First-principles data

1. TiNi₃Al₆ (#38): MACE-MPA-0 (machine-learned potential) (remark: doubtful: the cell and its end members may not have kept one structure) energy of mixing from Ti2Al3 and Ni2Al3 in the I4/mmm structure 47.01 meV/atom
2. Ti₃NiAl₆ (#38): MEAM (force field) (remark: doubtful: the cell and its end members may not have kept one structure) energy of mixing from Ti2Al3 and Ni2Al3 in the I4/mmm structure 21.65 meV/atom